{"formula": "the Σ11 (7 7 10)/(1 1 14)[1-10] asymmetric tilt grain boundary in bcc W", "xc": "r2SCAN + Landauer transport", "remark": "this method missed its lab check; may not be converged", "resistance-area product [fΩ m²]": 1.73, "1 − T̄ for electrons incident from the (7 7 10) grain (T̄ = mean transmission probability) [%]": 58.8, "1 − T̄ for electrons incident from the (1 1 14) grain (T̄ = mean transmission probability) [%]": 60.8, "Landauer G/A [×10¹⁵ S/m²]": 0.3460}
{"formula": "the N-terminated rock-salt TaN(111) / C54 TiSi2(001) junction", "case": "listed from the bottom up, matched at 7:3 surface cells, strained by up to 0.3%, each crystal's close-packed rows turned from the last one's by 18°, with a the shortest axis and c the longest", "xc": "LAK + Landauer transport", "remark": "the same calculation in r2SCAN missed its lab check on sharp joins of pure metals; an idealized interface; a layer is distorted or partly rebuilt", "resistance-area product [fΩ m²]": 2.48, "average reflection probability of electrons arriving from the overlying TiSi2 [%]": 50.4, "Landauer G/A [×10¹⁵ S/m²]": 0.2703}
{"formula": "Σ9 (7 7 10)/(-1 -1 14)[1-10] asymmetric tilt grain boundary in bcc Ta", "xc": "LAK + Landauer transport", "remark": "the same calculation in r2SCAN missed its lab check; may include another fault beside the boundary; may depend on the cell's size", "resistance-area product [fΩ m²]": 1.43, "1 − T̄ for electrons incident from the (7 7 10) grain (T̄ = mean transmission probability) [%]": 69.9, "1 − T̄ for electrons incident from the (-1 -1 14) grain (T̄ = mean transmission probability) [%]": 70.9, "Landauer G/A [×10¹⁵ S/m²]": 0.4921}
{"formula": "(10-16) twin grain boundary in WC-structured TaN", "xc": "r2SCAN + Landauer transport", "remark": "this method missed its lab check on pure metals' clean boundaries; sensitive to the cell, as the crystal has few channels; may not be converged", "resistance-area product [fΩ m²]": 245, "average electron reflection coefficient [%]": 85.3, "Landauer G/A [×10¹⁵ S/m²]": 0.003489}
{"formula": "the fcc Al(111) / B20 CoSi(001) junction", "case": "listed from the bottom up, matched at 15:5 surface cells, strained by up to 3%, each crystal's close-packed rows turned from the last one's by 3°", "xc": "PBEsol + Landauer transport", "remark": "the same calculation in r2SCAN missed its lab check on sharp joins of pure metals; an idealized interface; sensitive to the cell, as the crystal has few channels", "resistance-area product [fΩ m²]": 16.8, "mean electron reflectivity seen from the lower Al [%]": 97.2, "average reflection probability of electrons arriving from the overlying CoSi [%]": 48.4, "Landauer G/A [×10¹⁵ S/m²]": 0.04320}
{"formula": "1/2[1 -1 1](3 1 0) antiphase boundary in CsCl-type OsAl", "xc": "PBEsol + SOC + Landauer transport", "remark": "the same calculation in r2SCAN missed its lab check on pure metals' clean boundaries", "resistance-area product [fΩ m²]": 2.34, "average electron reflection coefficient [%]": 74.2, "Landauer G/A [×10¹⁵ S/m²]": 0.3165}
{"formula": "(40-41) twin boundary in WC", "xc": "PBEsol + SOC + Landauer transport", "remark": "the same calculation in r2SCAN missed its lab check on pure metals' clean boundaries; a lower structure may exist", "resistance-area product [fΩ m²]": 9.17, "average electron reflection coefficient [%]": 71.5, "Landauer G/A [×10¹⁵ S/m²]": 0.07801}